RPBE on rescaled r2SCAN geometries gives S at a vacancy trap on the O sublattice of IrO2 (P4_2/mnm, #136) (remark: not checked against measurements) a log10 of the vacancies per host atom needed to trap half of the S (100 °C) of -69.4, a log10 of the vacancies per host atom needed to trap half of the S (400 °C) of -38.6 and a log10 of the vacancies per host atom needed to trap half of the S (800 °C) of -24.2. RPBE on rescaled r2SCAN geometries predicts that S at a vacancy trap on the Ti sublattice of Si2Ti (Cmcm, #63) (remark: not checked against measurements) has a log10 of the vacancies per host atom needed to trap half of the S (100 °C) of -39.2, a log10 of the vacancies per host atom needed to trap half of the S (400 °C) of -21.9 and a log10 of the vacancies per host atom needed to trap half of the S (800 °C) of -13.8. RPBE on rescaled r2SCAN geometries gives S at a vacancy trap on the Si sublattice of Si2Ta (P6_222, #180) (remark: not checked against measurements) a log10 of the vacancies per host atom needed to trap half of the S (100 °C) of -78.5, a log10 of the vacancies per host atom needed to trap half of the S (400 °C) of -43.5 and a log10 of the vacancies per host atom needed to trap half of the S (800 °C) of -27.2. r2SCAN+rVV10 on rescaled r2SCAN geometries predicts that S at a vacancy trap on the Al sublattice of AlSc (Pm-3m, #221) (remark: not checked against measurements) has a log10 of the vacancies per host atom needed to trap half of the S (100 °C) of -21.2, a log10 of the vacancies per host atom needed to trap half of the S (400 °C) of -12.2 and a log10 of the vacancies per host atom needed to trap half of the S (800 °C) of -8.0.